SrYMnFeO6 (P-1)
functional: r²SCAN+U
mass per unit volume: 5.67 g/cm^3
energy above the convex hull of competing phases: 12 meV per atom